Simulation summary

HISS predicts that the Ga_Si defect near the interface of Si3N4 with the polar faces of GaN (depth 1.7 Å in a-Si3N4 from interface 1 with the Ga face (0001) of GaN, site with 4 N neighbours) (remark: one site in one model; shallow levels aren't counted) has a stable charge with the Fermi level at the VBM of GaN of 1 e and a stable charge with the Fermi level at the CBM of GaN of -1 e.
DD-RSH-CAM predicts that a substitutional lithium impurity at the zinc site in Zn4SeS3 [P-43m] (atomically ordered alloy) has a distance from the Li atom to its nearest neighbour, S (charge +1) of 2.22 Å, a displacement of the Li atom from the lattice site (charge +1) of 0.52 Å, a distance from the Li atom to its nearest neighbour, S (charge -1) of 2.34 Å and a displacement of the Li atom from the lattice site (charge -1) of 0.06 Å.
r²SCAN gives a phosphorus–carbon defect pair (P_{Si}–C_{N}) in sinoite (disilicon dinitride oxide) (charge +1, C1 symmetry, atom: the defect's C, with 1 P and 2 Si as neighbours) an on-site force constant (stiffest axis, with all other atoms held) of 39.8 eV/Å², an on-site force constant (middle axis, with all other atoms held) of 33.1 eV/Å² and an on-site force constant (softest axis, with all other atoms held) of 8.77 eV/Å².
r²SCAN+rVV10 gives an O atom (bonded to 6 Ti of the surface) of reacted Mo(CO)6 (split into C4MoO4 (on Ti), C (on Ti), O (on Ti) and CO (on Ti)) on bare Ti(0001) (coverage 0.84 per nm²) (remark: other products may be lower) a shortest bond length O-Ti (to the surface) of 2.06 Å, a longest bond length O-Ti (to the surface) of 2.23 Å and a height above the adsorbate-free surface's top heavy atom of -1.2 Å.
rev-vdW-DF2 gives the dissociation of AlCl3* into AlCl2* and Cl* on the Al-terminated RuAl(100) surface precovered with 14.9 Al atoms/nm² (in-plane cell area 1.07 nm²) (remark: the layer is metastable) a Al-Cl distance in the transition state (breaking bond) of 3.35 Å, a magnitude of the transition state's imaginary frequency (rigid slab) of 54 cm-1 and a zero-point correction to the forward barrier of -0.01 eV.
ωB97M-V//ωB97X-D3(BJ) predicts that gaseous YCl2(NEt2) (name: dichloro(diethylamido)yttrium) has a N 2p share of the orbital emptied by vertical ionization of 70 %, a H 1s share of the orbital emptied by vertical ionization of 17 %, a Y 4d share of the orbital emptied by vertical ionization of 4 % and a root-mean-square radius of the orbital emptied by vertical ionization of 1.6 Å.
HSE06 on r²SCAN geometries gives SiC (polytype 4H, P63mc) with 7.6×10²⁰ cm⁻³ of Zn impurities at 1.56% occupancy of the Si sublattice (dopants: neutral and periodic, site: hexagonal, neighbors: 4 C, lattice: undoped r2SCAN, site symmetry: 3m, SOC: off) (remark: not checked against measurements; another form is close in energy, and other methods may prefer it) a shift of the conduction band edge on doping (aligned at the host's cores) of 0.070 eV, a spectral weight kept by the conduction band edge of 98 %, a share of the conduction band edge on Zn of 0.5 % and a spin splitting of the conduction band edge (minority minus majority) of 0.012 eV.
PBEsol predicts that polar orthorhombic (Pca21) HfO2 with Ce on 12.5% of the cation sites ((111) film at 0% biaxial strain, one quasi-random Hf28Ce4O64 cell, uniform polarization reversal with the polar and spacer layers swapping roles) (remark: not checked against measurements; another path to the same state is lower) has a switching barrier of 69.9 meV per formula unit.
HSE06 gives a chlorine interstitial in silicon (charge 0, spin 1/2, about C2 symmetry, nucleus: Si with 1 Cl at 2.17 Å and 3 Si at 2.31 to 2.37 Å, with the most spin, mean of 2 alike) (remark: the cell is far too small for this state; sensitive to the k-mesh; the isotropic part lacks core polarization) an isotropic ²⁹Si hyperfine coupling a of -69.9 MHz and an axial ²⁹Si hyperfine coupling b (A∥ = a + 2b) of -6.81 MHz.
RPBE//rev-vdW-DF2 predicts that c-[C(CO)CHCHCHCH]* + O* → c-[C(CO)CCHCHCH]* + OH* on Pt(111) has an activation barrier from the separately adsorbed reactants of 1.47 eV.
ωB97M(2) with measured sublimation enthalpies and rev-vdW-DF2's formation energy of the solid gives the reaction TiI4(g) + 3 SiH3CH3(g) → TiSi2(s) + SiI4(g) + 3 H2(g) + 3 CH4(g) (remark: the same calculation in ωB97M-V missed its lab check) a reaction enthalpy at 298 K of -1.07 eV.
r²SCAN with HSE06 band edges predicts that a platinum interstitial in alpha-calcium fluoride (remark: a lower state may be missing; spin-orbit coupling matters here, and is left out; less sure for a partly filled d or f shell; the host's gap may be too narrow) has a transition level above valence band (+1/0) of 4.71 eV, a transition level below conduction band (+1/0) of 4.73 eV, a transition level above valence band (0/-2) of 6.41 eV and a transition level below conduction band (0/-2) of 3.04 eV.
rev-vdW-DF2 gives chemisorbed S on stepped Mo(321) (1.8 S atoms per nm², energetically preferred site) a height of S above the clean surface's top atoms of 0.61 Å, a distance from S to the nearest Mo of 2.45 Å and a Bader charge of S of -0.87 e.
r²SCAN with HSE06 band edges predicts that a substitutional palladium impurity at the germanium site in α-quartz germania [P3_121] (remark: such peaks were too low in GaN) has an emission peak if radiative (hole capture at charge -1) of 2.24 eV.
r²SCAN+rVV10 predicts that Ta(NtBu)(NEt2)3 adsorbed on bare Si0.5Ge0.5(100), with buckled dimers (p(2×2)) (molecular adsorbate, areal density 0.41 nm⁻²) (remark: partly dissociated, with a bond stretched by over 18%; one random arrangement of the alloy) has a shortest bond from adsorbate Ta to surface Ge of 2.73 Å, a shortest bond from adsorbate N to surface Si of 1.76 Å, a largest change in Ta-N bond length on adsorption of 0.349 Å, a largest change in C-N bond length on adsorption of 0.073 Å and a largest change in C-H bond length on adsorption of -0.011 Å.
transition-state theory on RPBE with PBEsol's prefactor gives a single Fe adatom at a close-packed step of Ta(110) (remark: the same calculation in r2SCAN+rVV10 missed its lab check on barriers) a rate per path of descending the step by a hop (25 °C) of 4.1e-08 s⁻¹, a rate per path of descending the step by a hop (100 °C) of 0.00043 s⁻¹, a rate per path of descending the step by a hop (250 °C) of 16 s⁻¹ and a rate per path of descending the step by a hop (400 °C) of 5600 s⁻¹.
transition-state theory on HSE06-D3(BJ)//r²SCAN+rVV10 gives the reaction B2H6(g) → BH3* + BH3* (dissociative adsorption; the two halves go to neighbouring atoms of two dimers in one row) at whichever two nearby dimer atoms give the lowest path (bare Ge and bare Ge) on bare germanium (001) wafer surface, 2×1 reconstructed (A = 2.56 nm² per surface cell) (remark: r2SCAN+rVV10 missed its lab check on barriers) a log10 of the rate of crossing the barrier in s⁻¹ (from the gas at 1 Torr, per free site, 300 °C) of -1.1, a log10 of the rate of crossing the barrier in s⁻¹ (from the gas at 1 Torr, per free site, 400 °C) of -0.4, a log10 of the rate of crossing the barrier in s⁻¹ (from the gas at 1 Torr, per free site, 500 °C) of 0.0, a log10 of the rate constant of crossing the barrier in s⁻¹ (from an intermediate, 300 °C) of 4.4, a log10 of the rate constant of crossing the barrier in s⁻¹ (from an intermediate, 400 °C) of 5.9 and a log10 of the rate constant of crossing the barrier in s⁻¹ (from an intermediate, 500 °C) of 6.9.
r²SCAN gives an O atom (neighbours Zn at 1.97 Å (which has 4 O), Zn at 2.04 Å (4 O), Zn at 2.04 Å (4 O), In at 2.26 Å (5 O); 2.97 Å from the defect) at an O vacancy with one H 2.4 Å away (charge 0; as H on metal; the missing O was bonded to 2 In and 1 Zn; the metals nearest to the vacant site are In at 1.8 Å, Zn at 1.8 Å, In at 2.4 Å, In at 3.1 Å and Zn at 3.7 Å) in indium zinc oxide (amorphous, 1 In per 2 Zn) (remark: not checked against measurements; a learned potential made the glass; this form is never the stable one in HSE06) an isotropic ¹⁷O hyperfine coupling of -41.5 MHz, a principal ¹⁷O hyperfine value (smallest in size) of -27.0 MHz, a principal ¹⁷O hyperfine value (middle in size) of -27.2 MHz and a principal ¹⁷O hyperfine value (largest in size) of -70.3 MHz.
PBEsol predicts that an isolated Ti adatom on Os(0001) (remark: the same calculation in r2SCAN+rVV10 missed its lab check on barriers) has a hopping diffusion barrier in the easiest direction of 0.420 eV.
r²SCAN+rVV10 gives the band of the symmetric Ru-Mo stretch of Mo bonded to two Cl and four Ru (mixed with the symmetric Mo-Cl stretch of Cl bonded to Mo and Ru; one mode per cell) at the reacting site after the step MoCl3* → MoCl2* + Cl* (earlier: MoCl5 dissociates at its bond to Cl, then the fragment gives Cl to the face) on bare Ru(0001) (1.0 nm² cell) (remark: such values missed their lab check in r2SCAN+rVV10; other bonds also changed, which the equation doesn't show; the product may have lower forms) a harmonic wavenumber of 317 cm-1.
HSE06 predicts that a Ga vacancy decorated with H near the interface of a Si3N4 overlayer on the polar faces of Al0.25Ga0.75N (3.2 Å into the Al0.25Ga0.75N from interface 1, the metal face, (0001), of Al0.25Ga0.75N against Si3N4) (remark: one site in one model) has a net spin moment (charge state 0) of 2 μB, a length of the H atom's shortest bond, to N (charge state 0) of 1.024 Å, an intrinsic atomic orbital (IAO) charge of the H atom (charge state 0) of 0.31 e and a largest Hirshfeld spin of one atom, on N (charge state 0) of 0.76 μB.
HSE06 on r²SCAN+rVV10 geometries predicts that Sr and Sn co-doped wurtzite AlN (25% and 25% of cation sites, respectively) (0 GPa, one Al24Sr12Sn12N48 quasirandom supercell, lowest of the unconstrained ferroelectric switching paths found, 48 formula units) has a calculated band gap (at the transition state) of 1.38 eV.
transition-state theory on r²SCAN+rVV10 gives the reaction Sn-O + NH3 → Sn-NH2 + H-O of one molecule with one Sn-O bond in amorphous SnO2 (at one 2.12 Å bond picked as typical, with the attacked Sn bonded to 6 O, and the leaving O to 4 Sn at angles of 95°, 100° and 117° to the bond) (remark: not checked against measurements; a learned potential made the glass; other bonds change too; the search is unsure in glasses with a metal; includes the molecule's move from another atom, where it may react more easily; no tunnelling or back reaction) a log10 of the rate constant in s⁻¹ (once the molecule is beside the bond, 400 °C) of 6.8 and a log10 of the rate constant in s⁻¹ (once the molecule is beside the bond, 900 °C) of 9.4.
HSE06 gives V_O near the a-Al2O3/a-SiO2 interface (d = 3.2 Å from interface 2 into a-Al2O3, local coordination 3 × Al) (remark: one site in one model; one charge is only metastable; the glass itself may hold the carrier; this method missed its lab check) a transition level above valence band of amorphous Al2O3 (0/-1) of 5.74 eV, a transition level below conduction band of amorphous Al2O3 (0/-1) of -0.30 eV, a transition level above valence band of amorphous SiO2 (0/-1) of 6.22 eV and a transition level below conduction band of amorphous SiO2 (0/-1) of 1.25 eV.
HSE06 predicts that N on O's site near the interface of amorphous Al2O3 on amorphous In3GaZn2O8 (2.4 Å into the amorphous In3GaZn2O8 from interface 1, at a site bonded to 2 Ga + 1 Zn) (remark: one site in one model; this method missed its lab check) has an isotropic N-14 hyperfine coupling of the atom with the most spin (charge state +4) of 42.5 MHz.
r²SCAN+rVV10//rev-vdW-DF2 predicts that the reaction OH* → H* + O* on Al-terminated Ni2Al3(10-11) (remark: the same calculation in rev-vdW-DF2 missed its lab check) has an activation barrier from the adsorbed reactant of 0.86 eV.
HSE06 ΔSCF on r²SCAN geometries gives interstitial Co in 4H-SiC [P63mc] (4H polytype, charge -1, atom: C with 4 Si at 1.87 to 1.89 Å, 4.8 Å from the defect) (remark: such values missed their lab check) a core-level C 1s binding-energy shift (relative to the same site in the perfect crystal) of -0.38 eV and a core-level C 1s binding-energy shift (relative to the mean over C's sites in the perfect crystal) of -0.35 eV.
r²SCAN molecular dynamics gives the recoil ejection of HfF from the surface of reconstructed bare m-HfO2 (001), with O swapped for 2 F at 0.9 nm⁻² (23.85 eV recoil along the outward surface normal applied to HfF as a unit, bridging ligands included, 6 Hf-O and 1 F-Hf surface bonds, Hf 1.42 Å beneath the topmost atom, 1.06 nm² supercell, T = 0 K, single MD trajectory, fragment taken as the kicked atoms with any ligands carried along, less any that detached) a magnetic moment within the departing fragment's atomic spheres (at 10.56 fs) of 0.00 μB, a magnetic moment within the departing fragment's atomic spheres (at 22.54 fs) of 0.00 μB, a magnetic moment within the departing fragment's atomic spheres (at 35.19 fs) of 0.00 μB, a magnetic moment within the departing fragment's atomic spheres (at 48.82 fs) of 0.00 μB, a magnetic moment within the departing fragment's atomic spheres (at 64.29 fs) of 0.00 μB and a magnetic moment within the departing fragment's atomic spheres (at 80.13 fs) of 0.00 μB.
RPBE predicts that a Ga dangling bond (two Sb and one O neighbours) near the interface of Al2O3 on Ga-terminated GaSb(001) (0.2 Å into the GaSb from interface 1, the upper cation-terminated (001) face of GaSb against Al2O3, total charge 0, reaction: Ga• + H2O → Ga-OH + H) (remark: one path at one site in one model; more than one step, with one saddle converged; the released atom ends up bonded, not free; the reactants have a lower arrangement; not checked against measurements) has a forward barrier of 0.41 eV.
rev-vdW-DF2 predicts that Rh(CH2CHCHCH2)Cp adsorbed on Rh(100) (remark: an adsorbate's ring lies on the surface, and has nearly left its metal) has a Rh-H bond length within the adsorbate of 2.00 Å.
PW6B95-D3(BJ)//ωB97X-D3(BJ) predicts that the reaction of WH2(CH3)4 with H2 to form WH3(CH3)3 and CH4 in the gas phase (remark: the same calculation in ωB97M-V missed its lab check on activation energies) has an activation enthalpy at 298 K (from separated reactants, singlet path) of 52.7 kJ/mol.
r²SCAN gives an interstitial Mn in porous organosilicate glass (SiCOH) (methyl:Si ratio 2:3) (q = +1 e, averaged over the simulation cells) (remark: the glass is a bond-switching model) a Bader charge of Mn (at the transition state of migration) of 0.89 e, a net spin moment (at the transition state of migration) of 6 μB, a distance from Mn to its nearest atom (at the transition state of migration) of 2.26 Å and a strain energy of the glass (at the transition state of migration) of 0.68 eV.